DFT results

Q: What does r²SCAN+rVV10 give for monoclinic C₁₃H₁₆O₄S₂ (space group P2₁)?
A: The CBM effective mass is 11.00 mₑ.

Task: estimate the r²SCAN result for monoclinic CaScO(AsO₄) (space group C2/c).
Answer: CBM effective mass 0.53 mₑ

Task: estimate the r²SCAN+rVV10 result for monoclinic C₆H₆AsBrO₃ (space group P2₁/c).
Answer: CBM effective mass 9.40 mₑ

Q: What does r²SCAN+rVV10 give for terlinguaite (Hg₂OCl)?
A: The CBM effective mass is 0.72 mₑ.

Task: estimate the r²SCAN result for La4Al6O15 (space group C2/c).
Answer: CBM effective mass 0.63 mₑ

Q: What does r²SCAN+rVV10 give for C15H14BrN3O4 (space group P21)?
A: The CBM effective mass is 19.00 mₑ.

Q: What does r²SCAN+rVV10 give for monoclinic Tl₂TiS₃ (space group P2₁/m)?
A: The CBM effective mass is 1.70 mₑ.

Q: What does r²SCAN+U give for trigonal PbFeNpO₆ (space group P-31c)?
A: The CBM effective mass is 46.00 mₑ.

Task: estimate the r²SCAN+U result for orthorhombic CrCmO₃ (space group Pnma).
Answer: CBM effective mass 1.20 mₑ

Task: estimate the r²SCAN result for monoclinic BiInAl₂S₆ (space group C2/c).
Answer: CBM effective mass 0.85 mₑ

Q: What does r²SCAN give for orthorhombic KSiF₅ (space group Imm2)?
A: The CBM effective mass is 0.64 mₑ.

Q: What does r²SCAN+U give for triclinic FeP₄O₁₁ (space group P-1)?
A: The CBM effective mass is 0.61 mₑ.

Q: What does r²SCAN+rVV10 give for orthorhombic C₆H₅IO (space group P2₁2₁2₁)?
A: The CBM effective mass is 4.20 mₑ.

Q: What does r²SCAN+rVV10 give for hexagonal CaIn₂As₂ (space group P6₃/mmc)?
A: The CBM effective mass is 0.08 mₑ.

Q: What does r²SCAN give for orthorhombic LiCuMgS₂ (space group Pccm)?
A: The CBM effective mass is 0.43 mₑ.

Q: What does r²SCAN+U give for orthorhombic Li₂NiBr₄ (space group Cmmm)?
A: The CBM effective mass is 3.60 mₑ.

Task: estimate the r²SCAN result for AgMg(CO3)2 (space group P-1).
Answer: CBM effective mass 9.60 mₑ

Task: estimate the r²SCAN result for tetragonal Na₂HgO₂ (space group I4/mmm).
Answer: CBM effective mass 0.70 mₑ

Task: estimate the r²SCAN+rVV10 result for triclinic C₁₀H₉Cl₂HgN₃ (space group P-1).
Answer: CBM effective mass 1.50 mₑ

Task: estimate the r²SCAN+rVV10 result for trigonal Hg₃HfSe₂Cl₆ (space group P-3m1).
Answer: CBM effective mass 0.97 mₑ

Task: estimate the r²SCAN result for orthorhombic Li₂AsHS₄ (space group Pmn2₁).
Answer: CBM effective mass 0.89 mₑ

Q: What does r²SCAN+rVV10 give for hexagonal Rb₂Te₂ (space group P-62m)?
A: The CBM effective mass is 0.28 mₑ.

Task: estimate the r²SCAN+rVV10 result for hexagonal PrBr₃ (space group P6₃/m).
Answer: CBM effective mass 1.30 mₑ

Q: What does r²SCAN+rVV10 give for Cs2H2Cl3F (space group Fmm2)?
A: The CBM effective mass is 0.49 mₑ.

Task: estimate the r²SCAN+U+rVV10 result for TlPbTiBr6 (space group P1).
Answer: CBM effective mass 7.40 mₑ

Q: What does r²SCAN give for monoclinic Li₂ZrSe₃ (space group C2/m)?
A: The CBM effective mass is 0.60 mₑ.

Q: What does r²SCAN+rVV10 give for monoclinic C₁₆H₆CoN₁₀ (space group P2₁/c)?
A: The CBM effective mass is 23.00 mₑ.

Q: What does r²SCAN+rVV10 give for defect chalcopyrite HgIn2Te4 (space group I-4)?
A: The CBM effective mass is 0.11 mₑ.

Q: What does r²SCAN give for monoclinic CuMg(SO₄)₂ (space group P2₁/c)?
A: The CBM effective mass is 12.00 mₑ.

Q: What does r²SCAN+U give for langbeinite-type K₂Be₃Mn₂F₁₂?
A: The CBM effective mass is 0.64 mₑ.

Task: estimate the r²SCAN+rVV10 result for monoclinic In₂Te₂S (space group C2/m).
Answer: CBM effective mass 0.40 mₑ

Task: estimate the r²SCAN+U result for triclinic V₄O₅(PO₄)₂ (space group P1).
Answer: CBM effective mass 2.60 mₑ